Simulation summary

Compound; Space group; Case; Method; Remark; Result
zinc oxide (ZnO); -; Ag_i center; r²SCAN; -; r_min(Ag–O), charge state q = +1 2.12 Å
rutile TiO2; P4_2/mnm; Ag_Ti center; r²SCAN; -; "r_min(Ag–O), charge state q = -3 2.14 Å; Ag displacement from the ideal lattice site, charge state -3 0.00 Å"
ZnInGaO4; R3m; Ag on In's site; r²SCAN; -; "r_min(Ag–O), charge state q = +2 2.05 Å; Ag displacement from the ideal lattice site, charge state +2 0.01 Å; r_min(Ag–O), charge state q = +1 2.07 Å; Ag displacement from the ideal lattice site, charge state +1 0.01 Å; r_min(Ag–O), charge state q = 0 2.20 Å; Ag displacement from the ideal lattice site, charge state 0 0.00 Å"
HfO2; P42/nmc; interstitial Ag; r²SCAN; this charge state isn't settled; "r_min(Ag–O), charge state q = +4 1.96 Å; r_min(Ag–O), charge state q = +3 1.99 Å; r_min(Ag–O), charge state q = +1 2.27 Å; r_min(Ag–O), charge state q = -1 2.25 Å; r_min(Ag–O), charge state q = -3 2.21 Å"